Q: What does PET-OMat-S (machine-learned potential) give for Mg2S2SeTeZn2 (space group No. 25) (1 + 1 superlattice)?
A: The shear modulus (Hill average) is 20.64 GPa, the Young's modulus (Hill average) is 54.53 GPa, the highest zone-centre vibration of the computed cell is 353.2 cm⁻¹, the Poisson's ratio (Hill average) is 0.321, the longitudinal speed of sound in a polycrystal is 4.566 km/s and the transverse speed of sound in a polycrystal is 2.345 km/s.

Q: What does MACE-MPA-0 (machine-learned potential) give for AuCoCuNi2 (space group No. 99) (1 + 1 superlattice)?
A: The shear modulus (Hill average) is 56.51 GPa, the Young's modulus (Hill average) is 151.4 GPa, the Poisson's ratio (Hill average) is 0.340, the longitudinal speed of sound in a polycrystal is 4.515 km/s, the transverse speed of sound in a polycrystal is 2.225 km/s and the elastic Debye temperature is 318.7 K.